First-principles data

r²SCAN predicts that substitutional N on the O site in amorphous In-Zn-O (In:Zn = 1:2) (charge 0, with N bonded to Zn at 1.95 Å, In at 2.19 Å, In at 2.21 Å, Zn at 2.41 Å) (remark: a learned potential made the glass) has a Bader charge of that N of -1.15 e.